Calculated properties

With ωB97M-V//ωB97X-D3(BJ), we obtain for gaseous GeH2MeCl (name: chloro(methyl)germane) (remark: the ion is at best metastable) a Ge(4p) character of the attached electron's orbital at the anion's equilibrium geometry of 46 %, a Cl(3p) character of the attached electron's orbital at the anion's equilibrium geometry of 20 %, a Ge(4s) character of the attached electron's orbital at the anion's equilibrium geometry of 16 %, a H(1s) character of the attached electron's orbital at the anion's equilibrium geometry of 12 % and a r_rms of the extra electron's orbital in the relaxed anion of 2.1 angstrom.
Calculations on the ligand transfer F* + TiCl4 → Cl* + TiFCl3, which hands Cl to a top Al atom (originally bonded to 5 F) on (112̄0) surface of α-AlF₃ (1.39 nm² cell) with RPBE//r2SCAN+rVV10 (remark: not checked against measurements) yield an energy of the separated products relative to the separated reactants of 0.14 eV, a reaction energy from the separated reactants to the adsorbed products, before desorption of 0.16 eV and an E_des of the gaseous product of -0.03 eV.
With HSE06+rVV10 on r2SCAN+rVV10 geometries, we obtain for Sb/1H-WS₂ free-standing monolayer with one S2 double vacancy, both S atoms of a column removed (one Sb atom) (remark: not checked against measurements) a trans-sheet penetration energy barrier measured from the as-landed position of 4.00 eV.
With DFT (PBEsol), we obtain for wurtzite AlN with hafnium substituted on 6.25% of cation sites and a compensating cation-vacancy concentration of 2.08% of cation sites ((0001) film at 0% biaxial strain, one quasi-random Al44Hf3N48 cell, single domain) (remark: not checked against measurements) a second-order elastic constant C11 of 343 GPa, a second-order elastic constant C12 of 135 GPa, a second-order elastic constant C13 of 109 GPa, a second-order elastic constant C33 of 298 GPa and a second-order elastic constant C44 of 101 GPa.
Calculations on Cd on Al's site in wurtzite AlN (space group P63mc) (charge -1) with DFT (PBEsol) (remark: from a small supercell, whose images affect the defect strongly) yield a d(Cd–N) for the 3 closest N atoms of 2.15 angstrom, a radial force constant k_r between Cd and each of its 3 nearest N neighbours of 8.1 eV/Å², a d(Cd–N) for the 4th nearest N atom of 2.18 angstrom and a bond-stretching force constant k between Cd and its 4th closest N atom of 6.6 eV/Å².
Calculations on a Ga atom (bonded to 5 O; 3.57 Å from the defect) at interstitial H (charge -1; as H on metal; nearest metals Ga at 1.6 Å, Ga at 1.9 Å, Ga at 2.8 Å, Ga at 2.9 Å and Ga at 2.9 Å) in amorphous-phase Ga₂O₃ with r2SCAN meta-GGA (remark: not checked against measurements; a learned potential made the glass; usually not the lowest form at this charge; without the cell's charged background, about 0.2 eV higher per unit of positive charge; with the core hole its sign may differ) yield an initial-state Ga 1s core-level shift (CLS) from the mean Ga binding energy in the defect-free film of -0.34 eV and an initial-state contribution to the Ga 1s binding energy shift, referenced to the same atom with no defect present of -0.23 eV.
Calculations on one adsorbed Co atom on an Nb(110) substrate with transition-state theory on r2SCAN+rVV10 (remark: this method missed its lab check on barriers; functionals disagree on its spin) yield a jump rate per path along the easiest diffusion direction at 25 °C of 6.3e+06 s⁻¹, a jump rate per path along the easiest diffusion direction at 100 °C of 7.9e+07 s⁻¹, a jump rate per path along the easiest diffusion direction at 250 °C of 1.4e+09 s⁻¹ and a jump rate per path along the easiest diffusion direction at 400 °C of 6.9e+09 s⁻¹.
With HSE06-D3(BJ)//r2SCAN+rVV10, we obtain for the reaction Si4H10(g) → Si2H5* + Si2H5* (dissociative adsorption) at the two atoms of one dimer (bare Si and bare Si) on otherwise Cl-covered Si(001)-2×1 (2.36 nm² cell) (remark: not checked against measurements) an adsorption energy of the reactant before it reacts (negative values mean binding) of -1.17 eV and an energy of the product relative to the separated reactants of -2.98 eV.